ωB97M-V//ωB97X-D3(BJ) run on gas-phase dissociative ionization e⁻ + CF2=CH → CF2 + CH⁺ + 2 e⁻, parent molecule: 2,2-difluorovinyl radical (remark: not checked against measurements) finished: minimum energy thermochemically required for the reaction at 0 K = 15.48 eV
ωB97M-V//ωB97X-D3(BJ) run on electron ionization of gaseous GeN with loss of a neutral nitrogen atom to leave Ge⁺ + 2e⁻, parent molecule: germanium mononitride (remark: not checked against measurements) finished: minimum energy thermochemically required for the reaction at 0 K = 11.12 eV
CCSD(T)//ωB97X-D3(BJ) run on I atom elimination from GeBrI2 upon gas-phase electron capture to leave the GeBrI⁻ anion (remark: not checked against measurements) finished: minimum energy thermochemically required for the reaction at 0 K = -0.87 eV
ωB97M-V//ωB97X-D3(BJ) run on gas-phase dissociative ionization e⁻ + Rh(allyl)3 → Rh(allyl)2⁺ + allyl + 2 e⁻ (remark: not checked against measurements) finished: minimum energy thermochemically required for the reaction at 0 K = 8.31 eV
CCSD(T)//ωB97X-D3(BJ) run on the gas-phase dissociative electron attachment e⁻ + TeF5 → TeF4⁻ + F (remark: not checked against measurements) finished: minimum energy thermochemically required for the reaction at 0 K = -0.13 eV
ωB97M-V//ωB97X-D3(BJ) run on the gas-phase dissociative electron attachment e⁻ + PdH(acac) → PdH + acac⁻, acac: acetylacetonato (remark: not checked against measurements) finished: minimum energy thermochemically required for the reaction at 0 K = -0.30 eV
CCSD(T)//ωB97X-D3(BJ) run on gas-phase dissociative electron attachment e⁻ + AlMe(NEt2) → Al(NEt2) + CH3⁻ (remark: not checked against measurements) finished: minimum energy thermochemically required for the reaction at 0 K = 1.61 eV
ωB97M-V//ωB97X-D3(BJ) run on gas-phase dissociative ionization e⁻ + iPrCp → C5H4⁺ (SMILES [C]1C=CC=C1) + iPr + 2 e⁻, parent molecule: isopropylcyclopentadienyl radical (remark: not checked against measurements) finished: minimum energy thermochemically required for the reaction at 0 K = 12.92 eV
r²SCAN-D4//ωB97X-D3(BJ) run on gas-phase dissociative ionization e⁻ + TiCpF2 → TiCpF + F⁺ + 2 e⁻ (remark: not checked against measurements) finished: minimum energy thermochemically required for the reaction at 0 K = 23.79 eV
PBE0-D3(BJ)//ωB97X-D3(BJ) run on gas-phase dissociative ionization e⁻ + Te(vinyl)Cl → TeCl + C2H3⁺ + 2 e⁻ (remark: not checked against measurements) finished: minimum energy thermochemically required for the reaction at 0 K = 11.30 eV
PBE0-D3(BJ)//ωB97X-D3(BJ) run on reaction SiCl2(NH2)(g) + e⁻ → SiCl(NH2)⁺(g) + Cl⁻(g) + e⁻ (remark: not checked against measurements) finished: minimum energy thermochemically required for the reaction at 0 K = 8.17 eV
r²SCAN-D4//ωB97X-D3(BJ) run on gas-phase dissociative ionization e⁻ + TiCl2(NEt2) → TiCl(NEt2)⁺ + Cl + 2 e⁻ (remark: not checked against measurements) finished: minimum energy thermochemically required for the reaction at 0 K = 11.10 eV
ωB97M-V//ωB97X-D3(BJ) run on gas-phase dissociative ionization e⁻ + CoEt(CO)3 → CoEt(CO)2 + CO⁺ + 2 e⁻ (remark: not checked against measurements) finished: minimum energy thermochemically required for the reaction at 0 K = 15.16 eV
B2GP-PLYP-D3(BJ)//ωB97X-D3(BJ) run on gas-phase dissociative electron attachment e⁻ + MgH(OEt) → Mg(OEt)⁻ + H (remark: not checked against measurements) finished: minimum energy thermochemically required for the reaction at 0 K = 1.74 eV
CCSD(T)//ωB97X-D3(BJ) run on Br atom elimination from GeHBr3 upon gas-phase electron capture to leave the GeHBr2⁻ anion (remark: not checked against measurements) finished: minimum energy thermochemically required for the reaction at 0 K = 0.14 eV
PBE0-D3(BJ)//ωB97X-D3(BJ) run on gas-phase dissociative ionization e⁻ + IrMeCl3 → IrCl3 + CH3⁺ + 2 e⁻ (remark: not checked against measurements) finished: minimum energy thermochemically required for the reaction at 0 K = 12.25 eV
CCSD(T)//ωB97X-D3(BJ) run on the gas-phase dissociative ionization e⁻ + AlH3(OMe2) → AlH2(OMe2) + H⁺ + 2 e⁻ (remark: not checked against measurements) finished: minimum energy thermochemically required for the reaction at 0 K = 17.35 eV
ωB97M-V//ωB97X-D3(BJ) run on gas-phase ion-pair formation e⁻ + SiH3(Me-amd) → SiH3⁺ + Me-amd⁻ + e⁻, Me-amd: N,N'-dimethylacetamidinato (remark: not checked against measurements) finished: minimum energy thermochemically required for the reaction at 0 K = 10.24 eV
PBE0-D3(BJ)//ωB97X-D3(BJ) run on gas-phase dissociative electron attachment e⁻ + c-C5HF7 → C5HF6⁻ (SMILES F[C]1C(F)=CC(F)(F)C1(F)F) + F, parent molecule: 1,3,3,4,4,5,5-heptafluorocyclopentene (remark: not checked against measurements) finished: minimum energy thermochemically required for the reaction at 0 K = 2.29 eV
ωB97M-V//ωB97X-D3(BJ) run on the gas-phase dissociative ionization e⁻ + AlH3(py) → AlH2(py)⁺ + H + 2 e⁻, py: pyridine (remark: not checked against measurements) finished: minimum energy thermochemically required for the reaction at 0 K = 8.58 eV
PBE0-D3(BJ)//ωB97X-D3(BJ) run on gas-phase EI fragmentation CHF=CF + e⁻ → [C2F2]⁺ + H + 2e⁻, parent molecule: 1,2-difluorovinyl radical (remark: not checked against measurements) finished: minimum energy thermochemically required for the reaction at 0 K = 13.60 eV
PBE0-D3(BJ)//ωB97X-D3(BJ) run on the gas-phase dissociative electron attachment e⁻ + BF2(NH2) → BF2 + NH2⁻ (remark: not checked against measurements) finished: minimum energy thermochemically required for the reaction at 0 K = 5.15 eV
CCSD(T)//ωB97X-D3(BJ) run on F atom elimination from CrOF2 upon gas-phase electron capture to leave the CrOF⁻ anion (remark: not checked against measurements; some of this molecule's thresholds have a large triples correction) finished: minimum energy thermochemically required for the reaction at 0 K = 3.62 eV
ωB97M-V//ωB97X-D3(BJ) run on gas-phase dissociative ionization e⁻ + TiCl3(NEt2) → TiCl3 + NEt2⁺ (rearranged) + 2 e⁻ (remark: not checked against measurements) finished: minimum energy thermochemically required for the reaction at 0 K = 8.00 eV
PBE0-D3(BJ)//ωB97X-D3(BJ) run on loss of a neutral Au atom on electron ionization of gaseous Au(PF3) to leave PF3⁺ and 2 free electrons (remark: not checked against measurements) finished: minimum energy thermochemically required for the reaction at 0 K = 12.00 eV
PBE0-D3(BJ)//ωB97X-D3(BJ) run on the gas-phase ion-pair formation e⁻ + CrCl → Cr⁺ + Cl⁻ + e⁻ (remark: not checked against measurements) finished: minimum energy thermochemically required for the reaction at 0 K = 7.31 eV
PBE0-D3(BJ)//ωB97X-D3(BJ) run on reaction NFCl(g) + e⁻ → NF⁺(g) + Cl(g) + 2e⁻ (remark: not checked against measurements) finished: minimum energy thermochemically required for the reaction at 0 K = 14.46 eV
CCSD(T)//ωB97X-D3(BJ) run on gas-phase dissociative electron attachment e⁻ + GaCl(OMe) → GaCl + OCH3⁻ (remark: not checked against measurements) finished: minimum energy thermochemically required for the reaction at 0 K = -0.04 eV
PBE0-D3(BJ)//ωB97X-D3(BJ) run on dissociative electron attachment to gas-phase CuF(NH2) producing CuF⁻ and NH2 (remark: not checked against measurements; the double hybrid and the other functionals disagree) finished: minimum energy thermochemically required for the reaction at 0 K = 1.40 eV
r²SCAN-D4//ωB97X-D3(BJ) run on gas-phase negative ion formation via e⁻ + IrOI → IrO + I⁻ (remark: not checked against measurements; a ground state's spin is unsure) finished: minimum energy thermochemically required for the reaction at 0 K = 0.09 eV
CCSD(T)//ωB97X-D3(BJ) run on gas-phase dissociative ionization e⁻ + nPrCHO → CH2CH2CHO⁺ (much stretched) + CH3 + 2 e⁻, parent molecule: butanal (remark: DFT may falsely share the charge between the ion's pieces) finished: minimum energy thermochemically required for the reaction at 0 K = 11.88 eV
B2GP-PLYP-D3(BJ)//ωB97X-D3(BJ) run on reaction CH2Br(g) + e⁻ → CHBr⁺(g) + H⁻(g) + e⁻ (remark: not checked against measurements) finished: minimum energy thermochemically required for the reaction at 0 K = 12.73 eV